Simulation summary

formula & case & theory & remark & principal ³⁵Cl hyperfine value (smallest in size) [MHz] & principal ³⁵Cl hyperfine value (middle in size) [MHz] & principal ³⁵Cl hyperfine value (largest in size) [MHz] \\
\hline
4H-SiC & Cl_C-Al_Si pair, 4H polytype, charge -1, spin 1/2, on the hexagonal site of C and the quasi-cubic site of Si, about C1 symmetry, nucleus: Cl with 2 Si at 2.17 to 2.47 Å and 1 Al at 2.25 Å, part of the defect, 2.47 Å from the atom with the most spin & DFT-HSE06 & the isotropic part lacks core polarization; in a test radical the isotropic part was over 25% off the all-electron value & 38.2 & 38.4 & 45.2 \\